DFT results

monoclinic HfO2 (P2_1/c), Sr substituting for Hf, net spin 2 μB at charge +2 and 1 μB at charge +1, in a metastable form at charge +1
functional: DD-r2SCAN
remark: such values missed their lab check
accepting-mode phonon energy ħΩ for charge state +2, along the +2/+1 configuration coordinate: 31 meV
relaxation energy in charge state +1, from the equilibrium geometry of charge state +2: 1.49 eV
dimensionless Huang–Rhys coupling constant S for the defect relaxing in charge state +1 from its charge +2 geometry: 40
accepting-mode phonon energy ħΩ for charge state +1, along the +2/+1 configuration coordinate: 33 meV
luminescence band width at 0 K for capture of an electron by the defect with charge +2: 0.60 eV

β-Ga2O3, Tc substituting for Ga, on the Ga site with 6 O neighbours at a mean 2.00 Å, net spin 2 μB at charge +2 and 3 μB at charge +1
functional: DFT-r2SCAN
remark: such values missed their lab check
accepting-mode phonon energy ħΩ for charge state +2, along the +2/+1 configuration coordinate: 42 meV
relaxation energy in charge state +1, from the equilibrium geometry of charge state +2: 0.86 eV
dimensionless Huang–Rhys coupling constant S for the defect relaxing in charge state +1 from its charge +2 geometry: 17
accepting-mode phonon energy ħΩ for charge state +1, along the +2/+1 configuration coordinate: 44 meV
luminescence band width at 0 K for capture of an electron by the defect with charge +2: 0.53 eV

ZnO, interstitial N, net spin 1 μB at charge +2 and 2 μB at charge +1, in a metastable form at charge +2
functional: DFT-HSE06
remark: one charge is never the lowest (negative U); such values missed their lab check
accepting-mode phonon energy ħΩ for charge state +2, along the +2/+1 configuration coordinate: 23 meV
relaxation energy in charge state +1, from the equilibrium geometry of charge state +2: 1.40 eV
dimensionless Huang–Rhys coupling constant S for the defect relaxing in charge state +1 from its charge +2 geometry: 49
accepting-mode phonon energy ħΩ for charge state +1, along the +2/+1 configuration coordinate: 26 meV
luminescence band width at 0 K for capture of an electron by the defect with charge +2: 0.50 eV

GaN, interstitial F, net spin 0 μB at charge +1 and 1 μB at charge 0
functional: DFT-HSE06
remark: one charge is never the lowest (negative U); one vibration describes it poorly; such values missed their lab check
accepting-mode phonon energy ħΩ for charge state +1, along the +1/0 configuration coordinate: 35 meV
accepting-mode phonon energy ħΩ for charge state 0, along the +1/0 configuration coordinate: 32 meV

β-Si3N4 (P63/m), Zn on Si's site, net spin 1 μB at charge +1 and 2 μB at charge 0
functional: DFT-r2SCAN
remark: the spin is unsure; a lower electronic state was found; one vibration describes it poorly; one charge would lose its carrier to a band; such values missed their lab check
accepting-mode phonon energy ħΩ for charge state +1, along the +1/0 configuration coordinate: 71 meV
dimensionless Huang–Rhys coupling constant S for the defect relaxing in charge state 0 from its charge +1 geometry: 100
accepting-mode phonon energy ħΩ for charge state 0, along the +1/0 configuration coordinate: 37 meV
luminescence band width at 0 K for capture of an electron by the defect with charge +1: 1.00 eV

alpha-quartz SiO2 (P3_221), C substituting for Si, net spin 1 μB at charge +1 and 0 μB at charge 0
functional: DFT-HSE06
remark: one vibration describes it poorly; such values missed their lab check
accepting-mode phonon energy ħΩ for charge state +1, along the +1/0 configuration coordinate: 28 meV
dimensionless Huang–Rhys coupling constant S for the defect relaxing in charge state 0 from its charge +1 geometry: 40
accepting-mode phonon energy ħΩ for charge state 0, along the +1/0 configuration coordinate: 70 meV
luminescence band width at 0 K for capture of an electron by the defect with charge +1: 0.55 eV

sapphire (Al2O3), Ca substituting for Al, net spin 3 μB at charge +2 and 2 μB at charge +1
functional: DFT-HSE06
remark: the spin is unsure; such values missed their lab check
accepting-mode phonon energy ħΩ for charge state +2, along the +2/+1 configuration coordinate: 53 meV
relaxation energy in charge state +1, from the equilibrium geometry of charge state +2: 1.48 eV
dimensionless Huang–Rhys coupling constant S for the defect relaxing in charge state +1 from its charge +2 geometry: 21
accepting-mode phonon energy ħΩ for charge state +1, along the +2/+1 configuration coordinate: 63 meV

InGaZnO4 (P2/m), vacancy of In next to a vacancy of O, with its cations ordered, on the In site with 6 O neighbours at a mean 2.19 Å and the O site with 3 In + 1 Zn neighbours at a mean 2.12 Å, net spin 1 μB at charge +2 and 2 μB at charge +1, in a metastable form at charge +2
functional: HISS
remark: may be a broken-symmetry spin state; one charge is never the lowest (negative U); such values missed their lab check
accepting-mode phonon energy ħΩ for charge state +2, along the +2/+1 configuration coordinate: 29 meV
relaxation energy in charge state +1, from the equilibrium geometry of charge state +2: 1.41 eV
dimensionless Huang–Rhys coupling constant S for the defect relaxing in charge state +1 from its charge +2 geometry: 39
accepting-mode phonon energy ħΩ for charge state +1, along the +2/+1 configuration coordinate: 33 meV
luminescence band width at 0 K for capture of an electron by the defect with charge +2: 0.55 eV

m-ZrO2, In substituting for Zr, net spin 1 μB at charge 0 and 0 μB at charge -1
functional: DFT-r2SCAN
remark: the same atoms are lower as another defect; depends on the cell's size; such values missed their lab check
accepting-mode phonon energy ħΩ for charge state 0, along the 0/-1 configuration coordinate: 29 meV
relaxation energy in charge state -1, from the equilibrium geometry of charge state 0: 0.31 eV
dimensionless Huang–Rhys coupling constant S for the defect relaxing in charge state -1 from its charge 0 geometry: 4.2
accepting-mode phonon energy ħΩ for charge state -1, along the 0/-1 configuration coordinate: 36 meV
luminescence band width at 0 K for capture of an electron by the defect with charge 0: 0.37 eV

Si, Ge–vacancy pair, net spin 1 μB at charge +1 and 0 μB at charge 0
functional: DFT-r2SCAN
remark: the spin is unsure; a lower electronic state was found; such values missed their lab check
accepting-mode phonon energy ħΩ for charge state +1, along the +1/0 configuration coordinate: 13 meV
relaxation energy in charge state 0, from the equilibrium geometry of charge state +1: 0.30 eV
dimensionless Huang–Rhys coupling constant S for the defect relaxing in charge state 0 from its charge +1 geometry: 24
accepting-mode phonon energy ħΩ for charge state 0, along the +1/0 configuration coordinate: 12 meV
luminescence band width at 0 K for capture of an electron by the defect with charge +1: 0.03 eV